Calculated properties

Sc2BiSe (space group R3m) | PET-MAD-S 1.6 (machine-learned potential) | formation energy: -1.27 eV per atom
Cd3Be3SSe5 (space group Cm) | PBEsol | formation energy: -0.63 eV per atom